Calculated properties

Calculations on the nearest metal to an H on metal at an O vacancy holding one H (charge +1) in amorphous Ga-Zn-O with Ga:Zn = 1:1 with HSE06 on r2SCAN geometries (remark: such values missed their lab check; a learned potential made the glass; some sites include a lasting rearrangement of the glass) yield a ⁶⁷Zn QCC magnitude (C_Q), avg. of 10 sites where the metal is Zn of 22.6 MHz, a smallest absolute ⁶⁷Zn NQCC (C_Q) of 10 sites with Zn in that position of 8.5 MHz, a largest absolute ⁶⁷Zn NQCC (C_Q) of 10 sites with Zn in that position of 51.4 MHz and a variability (1 SD) in the magnitude of the ⁶⁷Zn QCC (C_Q) across 10 Zn-occupied sites of 11.4 MHz.